With r2SCAN meta-GGA, we obtain for the vacancy Frank partial in GaAs (F-43m) (Burgers vector 1/3⟨111⟩, line along ⟨110⟩, fault plane (111), core structure: 5/7 ring, with every atom fourfold, dipole array with cores 17 Å apart) (remark: this method missed its lab check; the cell has little or no gap, so it may not be converged) a core energy relative to the lowest-energy core structure in r2SCAN, average of the As and Ga cores of 0.202 eV/Å.